reaction Si2Cl6* → 2 SiCl3* on Ni-terminated δ-Ni2Si(100) (axes b < a < c) / optB88-vdW//rev-vdW-DF2 (remark: the same calculation in rev-vdW-DF2 missed its lab check; only an estimate, as no saddle converged) / forward activation barrier from the adsorbed reactant: 0.37 eV / ETS relative to the gas-phase reactant: -0.82 eV
the reaction SiH(CH3)2* → SiHCH3* + CH3* on Ru(0001) / rev-vdW-DF2 (remark: this method missed its lab check) / forward activation barrier from the adsorbed reactant: 0.38 eV
dissociation of adsorbed C₂H₅ into CH₃CH* and H* on Si-terminated TaSi₂(101̄2) / RPBE//rev-vdW-DF2 / forward activation barrier from the adsorbed reactant: 0.81 eV
reaction C₂H₄* → CH₂CH* + H* on Ru/Si-terminated CsCl-type RuSi(110) / optB88-vdW//rev-vdW-DF2 (remark: the same calculation in rev-vdW-DF2 missed its lab check) / forward activation barrier from the adsorbed reactant: 1.01 eV / ETS relative to the gas-phase reactant: 0.09 eV
CH₂CO* → CHCO* + H* on Ir(111) / rev-vdW-DF2 (remark: this method missed its lab check) / forward activation barrier from the adsorbed reactant: 0.38 eV / ETS relative to the gas-phase reactant: -1.46 eV
CH₃NH₂(ads) → CH₂NH₂(ads) + H(ads) on Al-terminated θ-phase CuAl₂(001) / optB88-vdW//rev-vdW-DF2 (remark: the same calculation in rev-vdW-DF2 missed its lab check) / forward activation barrier from the adsorbed reactant: 1.62 eV / ETS relative to the gas-phase reactant: 0.48 eV
CHNH₂* → CHNH* + H* on Si-terminated TiSi(210) (b < c < a) / RPBE//rev-vdW-DF2 / forward activation barrier from the adsorbed reactant: 1.32 eV
Mo–H bond cleavage in adsorbed MoH on Mo(321), leaving Mo* and H* / rev-vdW-DF2 (remark: this method missed its lab check) / forward activation barrier from the adsorbed reactant: 0.13 eV
BH₂* → BH* + H* on Ni(111) / RPBE//rev-vdW-DF2 / forward activation barrier from the adsorbed reactant: 0.15 eV
reaction CH3NH* → CH3N* + H* on Si-terminated ZrSi2(021) (axes c < a < b) / rev-vdW-DF2 (remark: this method missed its lab check) / forward activation barrier from the adsorbed reactant: 1.23 eV
loss of one Cl atom from adsorbed RhCl(CO)₂ to the Rh(111) surface, leaving Rh(CO)₂* and Cl*, at a CH₃ precoverage of 6.0 per nm², in-plane cell area 1.01 nm² / r²SCAN+rVV10//rev-vdW-DF2 (remark: the same calculation in rev-vdW-DF2 missed its lab check on clean surfaces' barriers; the layer rearranges into a higher form than its reference, and a lower one may exist; the search may have missed a lower arrangement of the layer; the slab's lower magnetic state isn't used) / forward activation barrier from the adsorbed reactant: 0.62 eV / ETS relative to the gas-phase reactant: -2.96 eV / coverage-induced shift of the transition-state energy from its clean-surface value, both relative to the gas phase: 0.92 eV
the reaction SiF2I* → SiF2* + I* on Si-terminated hexagonal MoSi2(10-11) / r²SCAN+rVV10//rev-vdW-DF2 (remark: the same calculation in rev-vdW-DF2 missed its lab check; the surface itself rearranges) / forward activation barrier from the adsorbed reactant: 0.28 eV
W(C₂H₅)Cl₄* → W(C₂H₄)Cl₄* + H* on W(110) / r²SCAN+rVV10//rev-vdW-DF2 (remark: the same calculation in rev-vdW-DF2 missed its lab check) / forward activation barrier from the adsorbed reactant: 0.81 eV
conversion of the ring species cyclo[CH₂CH₂CH₂CHCH]* to cyclo[CH₂CH₂CHCHCH]* with release of H* onto Al/Ir-terminated IrAl(110) / RPBE//rev-vdW-DF2 / forward activation barrier from the adsorbed reactant: 0.89 eV / ETS relative to the gas-phase reactant: 0.62 eV
the reaction SiI3CH2CHCH2* → CH2CHCH2* + SiI3* on Ni/Si-terminated NiSi(111) / rev-vdW-DF2 (remark: this method missed its lab check) / forward activation barrier from the adsorbed reactant: 1.28 eV / ETS relative to the gas-phase reactant: -0.65 eV
chlorine transfer from adsorbed SiCl₃N(C(CH₃)(NCH₃))(CH₃) to the Co/Si-terminated CoSi(100) surface leaving adsorbed SiCl₂N(C(CH₃)(NCH₃))(CH₃) / optB88-vdW//rev-vdW-DF2 (remark: the same calculation in rev-vdW-DF2 missed its lab check; a lower, chelated state may have been missed; DFT didn't follow the whole path) / forward activation barrier from the adsorbed reactant: 0.26 eV
the reaction SiIN(C(CH3)(NCH(CH3)2))(CH(CH3)2)* → SiN(C(CH3)(NCH(CH3)2))(CH(CH3)2)* + I* on Si-terminated NiSi2(111) / r²SCAN+rVV10//rev-vdW-DF2 (remark: the same calculation in rev-vdW-DF2 missed its lab check) / forward activation barrier from the adsorbed reactant: 0.32 eV
elementary step CHOH* → HCO* + H* at the Al/Ni-terminated (110) surface of NiAl / optB88-vdW//rev-vdW-DF2 (remark: the same calculation in rev-vdW-DF2 missed its lab check) / forward activation barrier from the adsorbed reactant: 0.63 eV
reaction CO* → C* + O* on Mo/N-terminated β-Mo2N(001) / r²SCAN+rVV10//rev-vdW-DF2 (remark: the same calculation in rev-vdW-DF2 missed its lab check) / forward activation barrier from the adsorbed reactant: 1.10 eV / ETS relative to the gas-phase reactant: -1.06 eV
reaction MoH2(Cp)* → MoH2* + (Cp)* on Si-terminated Mo3Si(110) / rev-vdW-DF2 (remark: this method missed its lab check) / forward activation barrier from the adsorbed reactant: 2.42 eV
Al(CH₃CH(CH₂)CH₃)(Me-amd)_ad → Al(Me-amd)_ad + CH₃CH(CH₂)CH₃_ad on a CoAl(110) slab with a mixed Al/Co top layer, Me-amd: N,N'-dimethylacetamidinate / r²SCAN+rVV10//rev-vdW-DF2 (remark: the same calculation in rev-vdW-DF2 missed its lab check; the slab's lower magnetic state isn't used) / forward activation barrier from the adsorbed reactant: 0.16 eV
CHNH₂* → NH₂* + CH* step on Si-terminated RhSi(011), MnP prototype, with b < a < c / r²SCAN+rVV10//rev-vdW-DF2 (remark: the same calculation in rev-vdW-DF2 missed its lab check) / forward activation barrier from the adsorbed reactant: 0.89 eV
dissociation of adsorbed CH₃CHC into CH₂CHC* and H* on Al-terminated Al₃Ti(110) / RPBE//rev-vdW-DF2 / forward activation barrier from the adsorbed reactant: 1.35 eV